With r²SCAN on r²SCAN+rVV10 geometries, we obtain for a free-standing (110)-cut membrane of rutile-structured TiO2 (P42/mnm) comprising 6 cationic layers (2×1 cell, bare, doped with 1 Si for Ti per 38 Å² cell, dopants in the middle layers) (remark: not checked against measurements) a solution energy (taking up α-cristobalite and giving off rutile TiO2) of 1.201 eV per Si and a magnitude of the dopant-induced change in the vacuum potential step across the slab of 0.17 eV.

Calculations on an unsupported 6-cation-layer Hf0.5Zr0.5O2 (101) slab cleaved from the tetragonal P42/nmc phase (indexed on a 3.6 × 3.6 × 5.2 Å cell, Hf and Zr in alternate planes, with 2 H2O taken up on each face, doped with 1 Si for Hf per 45 Å² cell, dopants in the second cation layer at the face with the higher vacuum level before doping) with LDA on r²SCAN+rVV10 geometries (remark: not checked against measurements) yield a reaction energy for Si doping from alpha-cristobalite, expelling monoclinic-phase HfO2 of 0.308 eV per Si.